First-principles data

CsGaSnTe3 (#63); r2SCAN+rVV10; Drude plasma energy ħΩ_p 1.13 eV; root-mean-square Fermi velocity 5.78 ×10⁵ m/s; product of electrical resistivity ρ and carrier mean free path λ 241 ×10⁻¹⁶ Ω m²; min. plasma freq. 0.32 eV; largest principal plasma frequency 1.81 eV; resistivity–mean free path product along the best axis 100 ×10⁻¹⁶ Ω m²
SrAg2TeSe4 (#74); r2SCAN+rVV10; Drude plasma energy ħΩ_p 1.58 eV; root-mean-square Fermi velocity 3.54 ×10⁵ m/s; product of electrical resistivity ρ and carrier mean free path λ 77.5 ×10⁻¹⁶ Ω m²; min. plasma freq. 1.42 eV; largest principal plasma frequency 1.67 eV; resistivity–mean free path product along the best axis 68.1 ×10⁻¹⁶ Ω m²
TaMo (#65); r2SCAN meta-GGA; Drude plasma energy ħΩ_p 7.91 eV; root-mean-square Fermi velocity 7.55 ×10⁵ m/s; product of electrical resistivity ρ and carrier mean free path λ 6.43 ×10⁻¹⁶ Ω m²; min. plasma freq. 7.58 eV; largest principal plasma frequency 8.29 eV; resistivity–mean free path product along the best axis 5.78 ×10⁻¹⁶ Ω m²
CrSiO2 (#13); r2SCAN+U; Drude plasma energy ħΩ_p 4.73 eV; root-mean-square Fermi velocity 7.68 ×10⁵ m/s; product of electrical resistivity ρ and carrier mean free path λ 18.0 ×10⁻¹⁶ Ω m²; min. plasma freq. 1.05 eV; largest principal plasma frequency 6.07 eV; resistivity–mean free path product along the best axis 11.2 ×10⁻¹⁶ Ω m²
Sr3MgAu3 (#12); r2SCAN meta-GGA; Drude plasma energy ħΩ_p 2.75 eV; root-mean-square Fermi velocity 4.10 ×10⁵ m/s; product of electrical resistivity ρ and carrier mean free path λ 29.6 ×10⁻¹⁶ Ω m²; min. plasma freq. 2.42 eV; largest principal plasma frequency 3.21 eV; resistivity–mean free path product along the best axis 22.1 ×10⁻¹⁶ Ω m²
Mn2Pd3In (#65); r2SCAN meta-GGA; Drude plasma energy ħΩ_p 3.57 eV; root-mean-square Fermi velocity 5.11 ×10⁵ m/s; product of electrical resistivity ρ and carrier mean free path λ 21.8 ×10⁻¹⁶ Ω m²; min. plasma freq. 2.46 eV; largest principal plasma frequency 4.93 eV; resistivity–mean free path product along the best axis 12.4 ×10⁻¹⁶ Ω m²
Ba2MgZn2 (C2/c); r2SCAN meta-GGA; Drude plasma energy ħΩ_p 2.48 eV; root-mean-square Fermi velocity 2.77 ×10⁵ m/s; product of electrical resistivity ρ and carrier mean free path λ 24.5 ×10⁻¹⁶ Ω m²; min. plasma freq. 2.22 eV; largest principal plasma frequency 2.79 eV; resistivity–mean free path product along the best axis 19.7 ×10⁻¹⁶ Ω m²
Ta2AlB (#194); r2SCAN meta-GGA; Drude plasma energy ħΩ_p 4.16 eV; root-mean-square Fermi velocity 6.46 ×10⁵ m/s; product of electrical resistivity ρ and carrier mean free path λ 19.3 ×10⁻¹⁶ Ω m²; min. plasma freq. 4.03 eV; largest principal plasma frequency 4.23 eV; resistivity–mean free path product along the best axis 18.6 ×10⁻¹⁶ Ω m²